HSEsol run on SrSbO2Cl (P21/m), (010) surface, 8.3 Å film finished: conduction band minimum below the vacuum level = 1.95 eV
HISS+SOC run on (010) PdPtTe₂Se₂ surface (Pc), 6.5 Å thin film finished: conduction band minimum below the vacuum level = 4.72 eV
rVV10 run on Mo₃W₂Se₁₀ (Cm), 2D form, 1-layer slab finished: conduction band minimum below the vacuum level = 3.95 eV
r2SCAN+rVV10 run on (001) bismuth indate surface (Pnma), 5.6 Å thin film finished: conduction band minimum below the vacuum level = 2.79 eV
HISS run on CaBi2O6 (P-31m), (11-20) surface, 5.5 Å film finished: conduction band minimum below the vacuum level = 5.90 eV
hybrid DFT (HSE06) run on (001) ZnBaCl₄ surface (Pbcn), 6.8 Å thin film finished: conduction band minimum below the vacuum level = 2.57 eV
HISS+SOC run on (100) perovskite calcium tin oxide surface, 11.4 Å thin film finished: conduction band minimum below the vacuum level = 3.84 eV
BLYP run on (100) CdMgSSe surface (Pmn2₁), 4.2 Å thin film finished: conduction band minimum below the vacuum level = 3.31 eV
r2SCAN+D4 run on (010) Zn₂CdRb₂S₄ surface (C2/m), 3.9 Å thin film finished: conduction band minimum below the vacuum level = 1.69 eV
DFT-PBEsol run on (001) cadmium metastannate surface (Pnma), 11.0 Å thin film finished: conduction band minimum below the vacuum level = 5.92 eV
hybrid DFT (HSE06) run on (101̄0) beta-sodium azide surface, 7.4 Å thin film finished: conduction band minimum below the vacuum level = 2.35 eV
GAM run on (010) Cu₂Sr₃O₅ surface (Immm), 7.8 Å thin film finished: conduction band minimum below the vacuum level = 3.68 eV
DFT (LDA) run on (010) ZnNa₂PH surface (P2₁/m), 9.9 Å thin film finished: conduction band minimum below the vacuum level = 2.68 eV
DFT-PBEsol run on Sc₂As₂STe₅, 2D form (remark: doubtful) finished: conduction band minimum below the vacuum level = 4.44 eV
DFT (r2SCAN) run on (112̄0) SnPb₃S₃Se surface (R3m), 8.4 Å thin film finished: conduction band minimum below the vacuum level = 3.21 eV
r2SCAN+D3(BJ) run on HfZrTiS6 (Cm), sheet, 1 layer finished: conduction band minimum below the vacuum level = 5.61 eV
r2SCAN+rVV10 run on Ge8S3Se3Te2 (Cm), sheet, 1 layer (remark: doubtful) finished: conduction band minimum below the vacuum level = 3.55 eV
DFT (r2SCAN) run on MoSeTe, 2D form finished: conduction band minimum below the vacuum level = 3.89 eV
DFT (LDA) run on (100) Al₅P₃Sb₂ surface (Imm2), 4.1 Å thin film finished: conduction band minimum below the vacuum level = 3.92 eV
MS0 run on Bi₅SbS₃Te₆, Se-on-Te substitution (site 2 of 6) in a sheet, 1 out of 12 (remark: doubtful) finished: conduction band minimum below the vacuum level = 4.38 eV
HSE12 run on Sn₃Ge₂Se₁₀ (C2/m), 2D form, 1-layer slab finished: conduction band minimum below the vacuum level = 5.35 eV
SG4 run on ZnGaAsS (R3m), (11-20) surface, 9.8 Å film finished: conduction band minimum below the vacuum level = 3.70 eV
DFT-PBEsol run on (001) InSeO₃F surface (P1̄), 13.0 Å thin film finished: conduction band minimum below the vacuum level = 3.98 eV
DFT-PBEsol run on TlHBr2 (I4/mcm), (100) surface, 11.0 Å film finished: conduction band minimum below the vacuum level = 3.64 eV